First-principles data

| Compound | Symmetry | Case | Method | Result |
|---|---|---|---|---|
| Pb2Se3 | #167 | biaxial ε_∥ = -0.5%, (0001) plane | r2SCAN+rVV10 | DOS near E_F (about ±0.2 eV) 0.805 states/eV per atom; E(ε) − E(0) 0.239 meV/atom; half-trace of the in-plane stress tensor (compression negative) -0.224 GPa |
| ZnZrO3 | I4/mcm | - | MACE-MPA-0 (machine-learned potential) | average volume per atom 13.0 Å³/atom |